| Compound | Case | Theory | Remark | Integrated spin magnetization in the atom's Voronoi volume [electrons] |
|---|---|---|---|---|
| monoclinic hafnia | La_Hf-Cu_i pair, charge -1, spin 1/2, about C1 symmetry, nucleus: Hf with 7 O at 2.10 to 2.26 Å and 1 Cu at 2.69 Å, 2.69 Å from the atom with the most spin | PBEsol on HSE06 geometries | this charge is never the stable one | 0.087 |